VCoGe2 in P4/nmm, no. 129, under biaxial strain of -0.5% in the (001) plane by HSE06 -> average volume per atom 13.2 Å³ per atom
Ti2CoNiSi2 in R3m, no. 160, under biaxial strain of +1% in the (0001) plane by PBEsol+DMFT -> largest lasting magnetic moment of any d shell in the paramagnetic regime 0.122 μB, highest instantaneous on-site magnetic moment of the d electrons 1.622 μB, QP mass enhancement 1.141